First-principles data

ordered Mg0.25Zn0.75S0.5Te0.5 [R3m, No. 160], fixed CdZn3S2Te2 cell
functional: rev-vdW-DF2
calculated VBM–CBM gap: 0.33 eV

TiZr2 [P6/mmm, No. 191]
functional: SOGGA
calculated VBM–CBM gap: 0.00 eV